hexagonal TlNiF3 (P63/mmc): calculated and measured properties

### Net moment
| source | value | notes |
|---|---|---|
| r²SCAN+U | 0.134 μB/atom | calculated |
| r2SCAN | 0.134 μB/atom | calculated |
| measured | 0.084 μB | saturation moment per atom, 6H, 77 K |